Calculated properties

crystal & system & theory & remark & net N growth per cycle (400 °C) [atoms/nm²] & net Ti growth per cycle (400 °C) [atoms/nm²] \\
\hline
thermal atomic layer deposition of TiN from TiF4 followed by NH3 on the mixed N/Ti-terminated TiN(100) surface & doses: 10 Pa for 2 s then 100 Pa for 10 s, with 5 s purges & a mean-field microkinetic model on rev-vdW-DF2 (worse than guessing on published processes) & this model missed its lab check; the model lacks some of a nitride's states, so a lack of growth may be false; no growth of TiN; that may be false, as this functional puts deposition too far uphill & 0.00 & 0.00 \\